First-principles data

formula & space group & functional & result \\
\hline
BaNi$_4$As$_2$ & Cmmm, orthorhombic & r²SCAN & plasma frequency 2.92 eV; rms Fermi velocity 2.64 ×10⁵ m/s; resistivity times mean free path 17.2 ×10⁻¹⁶ Ω m²; lowest plasma frequency 2.00 eV; highest plasma frequency 3.80 eV; resistivity times mean free path along best axis 10.5 ×10⁻¹⁶ Ω m² \\
Ag$_2$ZnGa$_3$ & Pmm2, orthorhombic & r²SCAN & plasma frequency 7.57 eV; rms Fermi velocity 11.0 ×10⁵ m/s; resistivity times mean free path 10.1 ×10⁻¹⁶ Ω m²; lowest plasma frequency 7.33 eV; highest plasma frequency 7.93 eV; resistivity times mean free path along best axis 9.84 ×10⁻¹⁶ Ω m² \\
MoNi$_2$Pd$_6$ & C2/m, monoclinic & r²SCAN & plasma frequency 3.74 eV; rms Fermi velocity 2.68 ×10⁵ m/s; resistivity times mean free path 10.6 ×10⁻¹⁶ Ω m²; lowest plasma frequency 2.45 eV; highest plasma frequency 5.32 eV; resistivity times mean free path along best axis 5.31 ×10⁻¹⁶ Ω m² \\
Sr$_3$FeTiO$_7$ & I4mm, tetragonal & r²SCAN+U & plasma frequency 1.83 eV; rms Fermi velocity 5.38 ×10⁵ m/s; resistivity times mean free path 80.5 ×10⁻¹⁶ Ω m²; lowest plasma frequency 0.33 eV; highest plasma frequency 2.23 eV; resistivity times mean free path along best axis 54.4 ×10⁻¹⁶ Ω m² \\
CaSi$_2$ & P6$_3$mc, hexagonal & r²SCAN & plasma frequency 2.27 eV; rms Fermi velocity 6.04 ×10⁵ m/s; resistivity times mean free path 60.7 ×10⁻¹⁶ Ω m²; lowest plasma frequency 2.19 eV; highest plasma frequency 2.31 eV; resistivity times mean free path along best axis 55.7 ×10⁻¹⁶ Ω m² \\
RuPdZnAl & F$\bar{4}$3m, cubic & r²SCAN & plasma frequency 5.74 eV; rms Fermi velocity 7.35 ×10⁵ m/s; resistivity times mean free path 11.4 ×10⁻¹⁶ Ω m² \\
Mg$_4$AuBi & Pmc2$_1$, orthorhombic & r²SCAN & plasma frequency 3.72 eV; rms Fermi velocity 7.40 ×10⁵ m/s; resistivity times mean free path 28.1 ×10⁻¹⁶ Ω m²; lowest plasma frequency 2.72 eV; highest plasma frequency 4.19 eV; resistivity times mean free path along best axis 23.3 ×10⁻¹⁶ Ω m² \\
Sc$_3$PdN & Pm$\bar{3}$m, cubic & r²SCAN & plasma frequency 3.32 eV; rms Fermi velocity 2.97 ×10⁵ m/s; resistivity times mean free path 15.0 ×10⁻¹⁶ Ω m²; spin polarisation of current -18 % \\
TiSeS & P2/m & r²SCAN+rVV10 & plasma frequency 1.11 eV; rms Fermi velocity 3.30 ×10⁵ m/s; resistivity times mean free path 149 ×10⁻¹⁶ Ω m²; lowest plasma frequency 0.44 eV; highest plasma frequency 1.38 eV; resistivity times mean free path along best axis 107 ×10⁻¹⁶ Ω m² \\
Sr2Ag6Al3 & R-3c & r²SCAN & plasma frequency 2.95 eV; rms Fermi velocity 4.61 ×10⁵ m/s; resistivity times mean free path 28.4 ×10⁻¹⁶ Ω m²; lowest plasma frequency 2.80 eV; highest plasma frequency 3.02 eV; resistivity times mean free path along best axis 27.8 ×10⁻¹⁶ Ω m² \\
Ca$_2$MgPt$_4$Ga$_3$ & P$\bar{4}$m2, tetragonal & r²SCAN & plasma frequency 4.09 eV; rms Fermi velocity 5.87 ×10⁵ m/s; resistivity times mean free path 18.2 ×10⁻¹⁶ Ω m²; lowest plasma frequency 3.85 eV; highest plasma frequency 4.21 eV; resistivity times mean free path along best axis 16.4 ×10⁻¹⁶ Ω m² \\
La3Pt4P4 & Immm & r²SCAN & plasma frequency 2.69 eV; rms Fermi velocity 4.07 ×10⁵ m/s; resistivity times mean free path 29.0 ×10⁻¹⁶ Ω m²; lowest plasma frequency 1.66 eV; highest plasma frequency 3.13 eV; resistivity times mean free path along best axis 22.1 ×10⁻¹⁶ Ω m² \\
Ta$_3$WMo$_8$ & Immm, orthorhombic & r²SCAN & plasma frequency 6.21 eV; rms Fermi velocity 7.34 ×10⁵ m/s; resistivity times mean free path 10.3 ×10⁻¹⁶ Ω m²; lowest plasma frequency 6.00 eV; highest plasma frequency 6.44 eV; resistivity times mean free path along best axis 10.2 ×10⁻¹⁶ Ω m² \\
Y$_2$PtAuIn$_4$ & Amm2, orthorhombic & r²SCAN & plasma frequency 3.49 eV; rms Fermi velocity 6.52 ×10⁵ m/s; resistivity times mean free path 27.9 ×10⁻¹⁶ Ω m²; lowest plasma frequency 2.99 eV; highest plasma frequency 4.05 eV; resistivity times mean free path along best axis 20.9 ×10⁻¹⁶ Ω m² \\
Hf$_5$Ru$_4$Au & P4/mmm, tetragonal & r²SCAN & plasma frequency 3.86 eV; rms Fermi velocity 5.69 ×10⁵ m/s; resistivity times mean free path 19.8 ×10⁻¹⁶ Ω m²; lowest plasma frequency 2.98 eV; highest plasma frequency 4.23 eV; resistivity times mean free path along best axis 17.0 ×10⁻¹⁶ Ω m² \\
LaNiPd & Immm & r²SCAN & plasma frequency 2.72 eV; rms Fermi velocity 2.98 ×10⁵ m/s; resistivity times mean free path 23.1 ×10⁻¹⁶ Ω m²; lowest plasma frequency 2.58 eV; highest plasma frequency 2.96 eV; resistivity times mean free path along best axis 18.0 ×10⁻¹⁶ Ω m² \\
LaPtGe$_3$ & I4mm, tetragonal & r²SCAN & plasma frequency 4.67 eV; rms Fermi velocity 8.34 ×10⁵ m/s; resistivity times mean free path 19.5 ×10⁻¹⁶ Ω m²; lowest plasma frequency 3.01 eV; highest plasma frequency 5.31 eV; resistivity times mean free path along best axis 15.4 ×10⁻¹⁶ Ω m² \\
MgMnAsO$_6$ & P$\bar{3}$1c, trigonal & r²SCAN+U & plasma frequency 1.47 eV; rms Fermi velocity 1.53 ×10⁵ m/s; resistivity times mean free path 38.8 ×10⁻¹⁶ Ω m²; lowest plasma frequency 0.92 eV; highest plasma frequency 2.19 eV; resistivity times mean free path along best axis 18.3 ×10⁻¹⁶ Ω m² \\
Nb$_2$V$_3$W$_2$ & C2/m, monoclinic & r²SCAN & plasma frequency 5.17 eV; rms Fermi velocity 3.79 ×10⁵ m/s; resistivity times mean free path 7.81 ×10⁻¹⁶ Ω m²; lowest plasma frequency 4.77 eV; highest plasma frequency 5.71 eV; resistivity times mean free path along best axis 6.49 ×10⁻¹⁶ Ω m² \\
ZrNi$_2$P$_2$ & P$\bar{3}$m1, trigonal & r²SCAN & plasma frequency 4.03 eV; rms Fermi velocity 4.04 ×10⁵ m/s; resistivity times mean free path 14.2 ×10⁻¹⁶ Ω m²; lowest plasma frequency 3.84 eV; highest plasma frequency 4.40 eV; resistivity times mean free path along best axis 12.7 ×10⁻¹⁶ Ω m² \\
NiRh$_4$Ge$_2$ & R$\bar{3}$m, rhombohedral & r²SCAN & plasma frequency 4.12 eV; rms Fermi velocity 4.42 ×10⁵ m/s; resistivity times mean free path 15.8 ×10⁻¹⁶ Ω m²; lowest plasma frequency 3.79 eV; highest plasma frequency 4.27 eV; resistivity times mean free path along best axis 14.3 ×10⁻¹⁶ Ω m² \\
Cu3NiTi8S16 & R3m & r²SCAN & plasma frequency 1.83 eV; rms Fermi velocity 2.11 ×10⁵ m/s; resistivity times mean free path 33.0 ×10⁻¹⁶ Ω m²; lowest plasma frequency 1.65 eV; highest plasma frequency 1.92 eV; resistivity times mean free path along best axis 30.6 ×10⁻¹⁶ Ω m² \\
Sc2PtGe & P21/m & r²SCAN & plasma frequency 2.04 eV; rms Fermi velocity 5.10 ×10⁵ m/s; resistivity times mean free path 66.2 ×10⁻¹⁶ Ω m²; lowest plasma frequency 0.78 eV; highest plasma frequency 3.23 eV; resistivity times mean free path along best axis 28.7 ×10⁻¹⁶ Ω m² \\
Pd$_2$CuAg & R$\bar{3}$m, rhombohedral & r²SCAN & plasma frequency 6.35 eV; rms Fermi velocity 6.85 ×10⁵ m/s; resistivity times mean free path 9.30 ×10⁻¹⁶ Ω m²; lowest plasma frequency 5.68 eV; highest plasma frequency 6.65 eV; resistivity times mean free path along best axis 7.90 ×10⁻¹⁶ Ω m² \\